crystal  symmetry  method  shear modulus [GPa]  Young's modulus [GPa]  lab value
Mn2SiN  P63/mmc  r2SCAN meta-GGA  79  191  -
SnS₆  P1̄  r2SCAN+rVV10  7  18  -
orthorhombic BaSi2  Pnma  r2SCAN+rVV10  22  55  -
WMo₆Re₂C₉  P321  r2SCAN meta-GGA  287.3  692  -
NiCoMnMo₄B₇N₇SeS₇Cl₆  P3̄  r2SCAN+rVV10  32  81  -
NaFeSe₂  R3  r2SCAN+rVV10  9  23  -
K2MnV2O7  P-421m  r2SCAN+U  17  44  -
MgCoFe2Mo2O8  C2/m  r2SCAN+U  68  182  -
bismuth sesquioxide  P6₃  r2SCAN meta-GGA  8  20  Bi2O3 (β (tetragonal)): Young's modulus = 90 GPa (490 nm film on fused quartz, (021) oriented, nanoindentation)
MnFeSi₂  P2₁  r2SCAN meta-GGA  119  295  -
LiMnMoO₄F  P1̄  r2SCAN meta-GGA  23  58  -
Ni2Pd3  P4/nmm  r2SCAN meta-GGA  59  162  -
Mn₂TiGe  Fm3̄m  r2SCAN+rVV10  56  142  -
GaAlN₂  P3m1  r2SCAN meta-GGA  122  306  -
Mn₂RhPt  Pmmm  r2SCAN meta-GGA  88  224  -
CsAgFeCrV₂O₉  P2₁/m  r2SCAN+U  22  56  -